First-principles data

| Formula | Symmetry | System | Functional | Remark | Result |
|---|---|---|---|---|---|
| formation of Al(CH$_{3}$CH(CH$_{2}$)CH$_{3}$)3Cl* and Cu* from Al(CH$_{3}$CH(CH$_{2}$)CH$_{3}$)3* and CuCl* on the Al-terminated (001) facet of θ-phase CuAl$_{2}$ | - | - | optB88-vdW//rev-vdW-DF2 | the same calculation in rev-vdW-DF2 missed its lab check; only an estimate, as no saddle converged; further bonds break past the saddle | activation barrier from the separately adsorbed reactants 1.00 eV |
| amorphous Al2O3 with 7.2 F per nm² | - | ligand transfer F* + SiCl2(CH3)2 → Cl* + SiFCl(CH3)2, which hands Cl to a top Al atom (originally bonded to 2 O and 2 F), 1.11 nm² cell | ωB97M-V//r²SCAN+rVV10 | not checked against measurements; one patch of a glass that a learned potential made; the surface is metastable, as it has a lower form | adsorption energy before reaction (negative if bound) -0.78 eV; reaction energy (from the separated reactants to the separated products) -0.25 eV; reaction energy (from the separated reactants to the adsorbed products, before desorption) -0.95 eV; desorption energy of the gaseous product 0.70 eV |
| gaseous InH2(NHMe2) | - | name: (dimethylamine)dihydridoindium | ωB97M-V//ωB97X-D3(BJ) | not checked against measurements | adiabatic ionization energy 5.43 eV |
| gaseous IrO2I2 | - | name: diiododioxoiridium | B2GP-PLYP-D3(BJ)//ωB97X-D3(BJ) | not checked against measurements; probably a little low, as the bonds to iodine come out too short | anion vertical detachment energy 4.68 eV |
| the reaction Ta(NH2)F3* → Ta(NH2)F2* + F* on N-terminated ε-TaN(10-11) | - | - | harmonic transition-state theory on optB88-vdW//rev-vdW-DF2 | the same calculation in rev-vdW-DF2 missed its lab check on barriers | log10 of the forward rate constant in s⁻¹ (200 °C) 7.1; log10 of the forward rate constant in s⁻¹ (300 °C) 8.3; log10 of the forward rate constant in s⁻¹ (400 °C) 9.1; log10 of the backward rate constant in s⁻¹ (300 °C, per site at unit coverages) 3.3 |
| single strontium adatom on suspended monolayer SnS$_{2}$ (1T polytype) without defects | - | - | r²SCAN+rVV10 | not checked against measurements | barrier to pass through the sheet from its deepest site 2.84 eV |
| a-In–Ga–Zn–O with cation ratio In:Ga:Zn = 5:1:6 | - | O atom (bonded to 3 In and 2 Zn; to 3 In and 1 Zn without the defect; 2.37 Å from the defect) at an O vacancy (charge 0; the missing O was bonded to 2 In and 2 Zn; nearest metals Zn at 2.1 Å, In at 2.3 Å, Zn at 2.3 Å, In at 2.5 Å and Zn at 2.9 Å) | r²SCAN | such values missed their lab check; a learned potential made the glass; it may ionize in a larger cell | quadrupole coupling C_Q of ¹⁷O 2.15 MHz; field-gradient asymmetry η 0.65 |
| 4H-SiC | P63mc | Ga on Si's site next to a vacancy of C, on the hexagonal site of Si and the quasi-cubic site of C, net spin 0 μB at charge +1 and 1 μB at charge 0 | r²SCAN | such energies were too low in their lab check | vertical emission energy if radiative (electron capture at charge +1) 0.52 eV; vertical photoionization energy (electron release from charge 0) 1.43 eV; vertical emission energy if radiative (hole capture at charge 0) 1.18 eV; vertical photoionization energy (hole release from charge +1) 2.08 eV |
| Ga$_{2}$O$_{3}$ (amorphous) | - | O atom (bonded to 3 Ga; 3.75 Å from the defect) at interstitial H (charge -1; as H on metal; nearest metals Ga at 1.5 Å, Ga at 2.9 Å, Ga at 2.9 Å, Ga at 3.0 Å and Ga at 3.0 Å) | LAK on r²SCAN geometries | such values missed their lab check; a learned potential made the glass; usually not the lowest form at this charge; includes a lasting rearrangement of the glass | quadrupole coupling C_Q of ¹⁷O 5.49 MHz |
| p(2×2) asymmetric-dimer model of clean Si(100) | - | one impact of a neutral 50 eV Ar atom, incident at 30° from the normal, on a line that passes 0.40 Å from Si 0.7 Å below the top and 1.33 Å from Si 1.4 Å below the top, slab at 0 K, depths below the host's highest atom, negative above it | r²SCAN molecular dynamics | the slab is thin for this impact; one trajectory, not a mean | depth of the projectile (at 23.2 fs) -0.40 Å; depth of the projectile (at 30 fs) -0.15 Å; depth of the projectile (at 73.4 fs) -0.25 Å; depth of the projectile (at 121.5 fs) -1.27 Å; depth of the projectile (at 156 fs) -2.30 Å; depth of the projectile (at 201.6 fs) -3.85 Å |
| GaMe3 adsorbed on Ge(100)-(2×1), with one Cl on each dimer atom | - | coverage 0.78 per nm², reacted: split into GaC2H6Cl (with Cl from the surface, unbound) and CH3 (on Ge), 1 Ga-C bond opened | r²SCAN+rVV10 | not checked against measurements; other products may be lower | reactive adsorption energy from the gas (negative if exothermic) -1.51 eV |
| reaction cyclo[CCHCHCHCH]* → CHCHCHCHC* on Si-terminated ZrSi2(021) (axes c < a < b) | - | - | RPBE//rev-vdW-DF2 | - | activation barrier from the adsorbed reactant 1.07 eV |
| gallium(III) nitride | - | zirconium–vacancy pair moving on the gallium sublattice, path: the lowest for long-range travel, charge -2 | PBEsol | not checked against measurements | migration barrier 2.55 eV |
| In$_{2}$O$_{3}$ (amorphous) | - | O atom (of a hydroxyl; neighbours In at 2.19 Å (which has 5 O), In at 2.25 Å (5 O), In at 2.54 Å (6 O); H at 0.978 Å; 0.98 Å from the defect) at interstitial H (charge +1; as a hydroxyl; nearest metals In at 2.6 Å, In at 2.6 Å, In at 2.6 Å, In at 3.1 Å and In at 3.5 Å) | LAK with a full core hole on r²SCAN geometries | such values missed their lab check; a learned potential made the glass | shift of the onset of the O K-edge absorption (relative to the same atom without the defect) 2.37 eV; shift of the centroid of the O K-edge absorption (relative to the same atom without the defect) 0.86 eV |
| clean m-HfO$_{2}$(001) | - | etch step HF(g) → F (on 2 Hf) + H (on 1 O) (HF splitting its H-F bond, starting over Hf and O), in-plane supercell area: 1.06 nm2 | RPBE//r²SCAN+rVV10 | not checked against measurements; other bonds change too; the surface is metastable, as it has a lower form | energy of the same dissociation (from the separated reactants to its lowest product found, which may be bonded otherwise than in the equation) -2.38 eV |
| a Si vacancy near the interface of SiO2 on Si(001) under 1.5% biaxial tension | - | 2.1 Å into the Si from interface 1, at a site bonded to 4 Si, Fermi level at the VBM of Si, against Si | HISS | one site in one model; a lower state of another sort isn't counted; not checked against measurements | formation energy (charge -1) 3.59 eV |